In(acac)3 adsorbed on α-cristobalite SiO2(101) with 4.9 single silanols per nm² (not dissociated, surface concentration 0.61E14 cm-2) was studied in r2SCAN+rVV10, where its d_min(H···O) for O-H···O hydrogen bonds donated by the surface equals 1.69 angstrom, its maximum change in In–O bond length upon adsorption equals 0.039 angstrom and its maximum change in C–O bond length upon adsorption equals 0.019 angstrom.
O3-adsorbed hydroxylated α-Al2O3 (0001) surface, 15.3 bridging OH groups/nm² (not dissociated, surface concentration 0.73E14 cm-2) was studied in r2SCAN+rVV10 (remark: the gap nearly closes, so it's sensitive to the cell and method), where its d_min(H···O) for O-H···O hydrogen bonds donated by the surface equals 2.11 angstrom and its largest Δd(O-O) on adsorption equals 0.012 angstrom.